AlSeCl7 [P1] by diffusion Monte Carlo on cohesion (with LDA's fixed nodes) => cohesive energy by diffusion Monte Carlo 2.76 eV per atom